Computed values

crystal  space group  case  functional  result
Pd7Pt3  P-1  Cu replacing Pd (site 1 of 4), substituted fraction x = 1/21  HSE06  electronic density of states near the Fermi level (within about 0.4 eV) 1.104 states/eV per atom
O6Sr2TaTi  Fm-3m  neutral antisite Ti on the Ta sublattice, supercell size: 40 atoms  r2SCAN+SOC  electronic density of states near the Fermi level (within about 0.4 eV) 0.197 states/eV per atom
Nb2TaW8  C2/m  -  PBEsol  electronic density of states near the Fermi level (within about 0.4 eV) 0.422 states/eV per atom
SiZr2  I4/mcm  -  LDA  electronic density of states near the Fermi level (within about 0.4 eV) 0.620 states/eV per atom
LaRh3B  Pm-3m  Al substituting for B, 25% Al  r2SCAN  electronic density of states near the Fermi level (within about 0.4 eV) 0.633 states/eV per atom
ScSe2Y  R-3m  -  PBEsol  electronic density of states near the Fermi level (within about 0.4 eV) 0.539 states/eV per atom
C6N2Ti7W  Pm  Pb replacing Ti (site 1 of 7), substituted fraction x = 1/14  MS0  electronic density of states near the Fermi level (within about 0.4 eV) 0.287 states/eV per atom
AsRhSc  Pnma  -  SG4  electronic density of states near the Fermi level (within about 0.4 eV) 0.612 states/eV per atom
Ag3Al4Zn4  P-1  -  optB88-vdW  electronic density of states near the Fermi level (within about 0.4 eV) 0.303 states/eV per atom
L21 AlCo2Nb  -  Ge replacing Al, substituted fraction x = 1/8  optPBE-vdW  electronic density of states near the Fermi level (within about 0.4 eV) 0.534 states/eV per atom; net magnetic moment of the simulation cell (spin only) 16.91 Bohr magnetons; maximum local spin moment 1.053 Bohr magnetons
Al9NbTiW  Cm  Mo replacing Nb, substituted fraction x = 1/5  r2SCAN+SOC  electronic density of states near the Fermi level (within about 0.4 eV) 0.238 states/eV per atom
Fe4PtPd3  Cmmm  -  r2SCAN+rVV10  electronic density of states near the Fermi level (within about 0.4 eV) 0.628 states/eV per atom; spin polarisation of the electronic states near the Fermi level -60.55 %; maximum local spin moment 3.275 Bohr magnetons
L12 TiAl3  Pm-3m  Ir substituting for Ti, 25% Ir  PBEsol  electronic density of states near the Fermi level (within about 0.4 eV) 0.463 states/eV per atom
Ba2Pd3Sb4Y  C222  Pt replacing Pd (4-fold site), substituted fraction x = 1/9  r2SCAN  electronic density of states near the Fermi level (within about 0.4 eV) 0.358 states/eV per atom
La2N2Ni  I4/mmm  neutral antisite Ni on the N sublattice, supercell size: 25 atoms  HSE06  electronic density of states near the Fermi level (within about 0.4 eV) 0.127 states/eV per atom
AlGaN2Ti4  P-6m2  neutral Al monovacancy, supercell size: 32 atoms  HSE06  electronic density of states near the Fermi level (within about 0.4 eV) 0.364 states/eV per atom
Al4HfNi2Zn  I4/mmm  neutral Hf monovacancy, supercell size: 32 atoms  r2SCAN  electronic density of states near the Fermi level (within about 0.4 eV) 0.375 states/eV per atom
CoRh4  I4/m  neutral antisite Co on the Rh sublattice, supercell size: 30 atoms  PBEsol  electronic density of states near the Fermi level (within about 0.4 eV) 1.424 states/eV per atom; spin polarisation of the electronic states near the Fermi level -2.53 %; net magnetic moment of the simulation cell (spin only) 14.04 Bohr magnetons; maximum local spin moment 1.647 Bohr magnetons
AgCu3Ti2  P3m1  -  PBEsol  electronic density of states near the Fermi level (within about 0.4 eV) 0.749 states/eV per atom
NbW3CN3  P-6m2  -  LDA  electronic density of states near the Fermi level (within about 0.4 eV) 0.349 states/eV per atom
HfSe2TaTe2  C2/m  -  r2SCAN+D3(BJ)-ATM  electronic density of states near the Fermi level (within about 0.4 eV) 0.440 states/eV per atom
Nb4AlC2As  P-6m2  neutral As-on-Nb antisite (site 2 of 2), 32-atom cell  r2SCAN  electronic density of states near the Fermi level (within about 0.4 eV) 0.380 states/eV per atom
NbPt2  Immm  Au substituting for Pt, 1 in 18  optPBE-vdW  electronic density of states near the Fermi level (within about 0.4 eV) 0.593 states/eV per atom
C2Hf3N2Ti  P4/mmm  neutral antisite Ti on the Hf sublattice (next to 2 C and 4 N), supercell size: 32 atoms  PBEsol  electronic density of states near the Fermi level (within about 0.4 eV) 0.287 states/eV per atom